Simulation summary

## Th3 Y1 [Pm-3m, no. 221], Sr substitutional on Th (SrTh), 1-in-24 replacement
DFT (PBEsol) results
density of states N(E) averaged over approximately EF ± 0.4 eV: 1.566 states/eV per atom

## ordered Hf0.5Zr0.5STe [Pm, no. 6], As substitutional on S (AsS) (site 2 of 4), dopant: As, 25%
PBE+D3(BJ) results
density of states N(E) averaged over approximately EF ± 0.4 eV: 0.304 states/eV per atom

## MoCrC2 [P63/mmc]
DFT (PBE) results
density of states N(E) averaged over approximately EF ± 0.4 eV: 0.372 states/eV per atom

## cubic perovskite lithium barium fluoride, Ca substitutional on Ba (CaBa), 1-in-8 replacement
DFT (PBE) results
remark: doubtful: the result may have an error that comes from the set-up or the analysis
mean dopant-site bond length (CN = 12): 2.757 Å